Nb$_{3}$MoS$_{8}$ (space group #25), -1% uniaxial deformation along [001] by rev-vdW-DF2 => energy relative to the unstrained structure 1.163 meV/atom, uniaxial tensile stress (negative in compression) -1.662 GPa
Mg$_{3}$Be$_{3}$Zn$_{2}$S$_{8}$ (space group #12), 8 GPa by DFT-PBE => conduction-band effective mass 0.38 m_e
ordered In$_{0.5}$Al$_{0.5}$Bi (space group #156) by PBE+D3(BJ) (remark: without LO-TO splitting) => highest-frequency Γ mode without LO–TO splitting 278 cm-1
LuGaO$_{3}$ (space group #194), -2.4% uniaxial deformation along [1$\bar{1}$00] by MACE-MPA-0+D3(BJ) (machine-learned potential) => energy relative to the unstrained structure 3.494 meV/atom, uniaxial tensile stress (negative in compression) -3.844 GPa
YbMn$_{2}$SbBi (space group #156), +0.8% uniaxial deformation along [0001] by MACE-MPA-0 (machine-learned potential) => energy relative to the unstrained structure 0.207 meV/atom, uniaxial tensile stress (negative in compression) 0.320 GPa
WCu$_{5}$ (space group #167) by DFT-PBE => E$_{form}$ 0.34 eV atom⁻¹
BaCaZr$_{2}$O$_{6}$ (space group #25) by DFT-PBEsol (remark: without LO-TO splitting) => highest-frequency Γ mode without LO–TO splitting 744 cm-1
CdGeN$_{2}$ (space group #160), lattice fixed to that of CdSiN$_{2}$ by DFT-PBE (remark: doubtful) => density of states within about 0.2 eV of the Fermi energy 0.067 states/eV per atom
thiospinel CuTi2S4 (space group Fd-3m), +2% biaxial strain in the (001) plane by GFN1-xTB (tight binding) => density of states within about 0.4 eV of the Fermi energy 1.028 states/eV per atom, energy relative to the unstrained structure 4.717 meV/atom, average of the two in-plane principal stresses (tension taken as positive) 2.014 GPa
TiMoAl$_{4}$ (space group #13) by DFT (r2SCAN) => density of states within about 0.4 eV of the Fermi energy 0.588 states/eV per atom
ZnSiN$_{2}$ (space group #156) by optB88-vdW => C13 75.30 GPa, C33 379.3 GPa, C44 71.82 GPa, VRH Poisson's ratio 0.263, longitudinal sound velocity v$_{l}$ (polycrystalline) 7.805 km/s, S-wave velocity of the polycrystalline material 4.424 km/s
SnGe$_{2}$ (space group #156) by DFT-PBEsol => density of states within about 0.4 eV of the Fermi energy 0.121 states/eV per atom